Computed values

SevenNet-l3i5 (machine-learned potential) run on Ba4SnPbO8 [Cmmm] finished: frequency of the highest optical mode at Γ in the computed cell = 641.6 cm⁻¹